DFT results

* Zr₆CN₅ (No. 164), neutral Va_N center (site 1 of 3), 36-atom cell: r²SCAN average outward relaxation of the first-neighbor shell around the defect 0.072 Å, largest displacement of a host atom 0.087 Å
* NaMnAs (P4/nmm), neutral Na vacancy, 24-atom cell: GGA-PBEsol average outward relaxation of the first-neighbor shell around the defect -0.035 Å, largest displacement of a host atom 0.110 Å
* ZrHfSi₂O₈ (No. 12), neutral Zr_Si center, 36-atom cell: GGA-PBEsol average outward relaxation of the first-neighbor shell around the defect 0.254 Å, largest displacement of a host atom 0.466 Å
* HfZrGe2O8 (I-4), neutral Ge vacancy (site 2 of 2), 24-atom cell: GGA-PBEsol average outward relaxation of the first-neighbor shell around the defect 0.175 Å, largest displacement of a host atom 0.193 Å
* K2TaNbO6 (Fm-3m), neutral Nb vacancy, 40-atom cell: r²SCAN average outward relaxation of the first-neighbor shell around the defect 0.106 Å, largest displacement of a host atom 0.111 Å
* W₃ZrHf₂N₆ (No. 174), neutral Va_Hf center (site 2 of 2), 36-atom cell: GGA-PBEsol average outward relaxation of the first-neighbor shell around the defect 0.108 Å, largest displacement of a host atom 0.125 Å
* Pb3SiGe2C6 (P31m), neutral C-on-Ge antisite, 36-atom cell: GGA-PBE average outward relaxation of the first-neighbor shell around the defect -0.332 Å, largest displacement of a host atom 0.378 Å
* ZnCd₃MgTe₅ (No. 8), neutral Va_Cd center (site 2 of 3), 30-atom cell: GGA-PBEsol average outward relaxation of the first-neighbor shell around the defect -0.303 Å, largest displacement of a host atom 0.337 Å
* TiHf₄C₂N₃ (No. 8), neutral Ti_Hf center (site 1 of 4), 30-atom cell: r²SCAN average outward relaxation of the first-neighbor shell around the defect -0.047 Å, largest displacement of a host atom 0.154 Å
* K₃Cl₂Br (No. 164), neutral Cl_Br center, 36-atom cell: GGA-PBE average outward relaxation of the first-neighbor shell around the defect -0.069 Å, largest displacement of a host atom 0.078 Å
* ZnMn (No. 221), neutral Va_Zn center, 32-atom cell: GGA-PBEsol average outward relaxation of the first-neighbor shell around the defect -0.093 Å, largest displacement of a host atom 0.093 Å
* ordered Ge₀.₅Si₂.₅N₄ (No. 6), neutral Va_N center (site 1 of 8), 28-atom cell: GGA-PBE average outward relaxation of the first-neighbor shell around the defect -0.093 Å, largest displacement of a host atom 0.435 Å
* Ga6AlAs6Sb (P1), neutral Al-on-Ga antisite (site 1 of 6), 28-atom cell: GGA-PBEsol average outward relaxation of the first-neighbor shell around the defect -0.002 Å, largest displacement of a host atom 0.007 Å
* ordered In₁.₅Al₀.₅O₃ (No. 146), neutral Va_Al center, 40-atom cell: GGA-PBEsol average outward relaxation of the first-neighbor shell around the defect 0.208 Å, largest displacement of a host atom 0.235 Å
* Al₂GaN₃ (No. 8), neutral Va_N center (site 1 of 6), 36-atom cell: r²SCAN average outward relaxation of the first-neighbor shell around the defect -0.070 Å, largest displacement of a host atom 0.170 Å
* LaNi2P2 (I4/mmm), neutral P vacancy, 25-atom cell: GGA-PBE average outward relaxation of the first-neighbor shell around the defect 0.276 Å, largest displacement of a host atom 0.346 Å
* Ga₄N₂PAs (No. 156), neutral Va_Ga center (next to 3 As and 1 P), 32-atom cell: GGA-PBE average outward relaxation of the first-neighbor shell around the defect -0.329 Å, largest displacement of a host atom 0.390 Å
* InZnAg₆ (No. 123), neutral Va_In center, 32-atom cell: GGA-PBE average outward relaxation of the first-neighbor shell around the defect -0.055 Å, largest displacement of a host atom 0.086 Å
* Ga₃Ti₂Hf₃ (No. 193), neutral Ti_Ga center, 32-atom cell: LDA average outward relaxation of the first-neighbor shell around the defect -0.016 Å, largest displacement of a host atom 0.099 Å
* ordered In₀.₁₂₅Ga₀.₈₇₅N (No. 156), neutral Va_N center (site 7 of 8), 48-atom cell: LDA average outward relaxation of the first-neighbor shell around the defect -0.068 Å, largest displacement of a host atom 0.104 Å
* Al₅InN₆ (No. 8), neutral Va_Al center (site 2 of 5), 24-atom cell: GGA-PBEsol average outward relaxation of the first-neighbor shell around the defect 0.240 Å, largest displacement of a host atom 0.331 Å
* Cu₂Na₂TeO₆ (No. 12), neutral Va_Cu center, 33-atom cell: GGA-PBEsol average outward relaxation of the first-neighbor shell around the defect 0.246 Å, largest displacement of a host atom 0.376 Å
* Al₁₁Ni₂TaTi₂ (No. 99), neutral Va_Ni center (next to 12 Al), 32-atom cell: GGA-PBE average outward relaxation of the first-neighbor shell around the defect 0.018 Å, largest displacement of a host atom 0.101 Å
* Al₂InSb₃ (No. 156), neutral Va_Sb center (site 4 of 6), 36-atom cell: GGA-PBEsol average outward relaxation of the first-neighbor shell around the defect -0.582 Å, largest displacement of a host atom 0.634 Å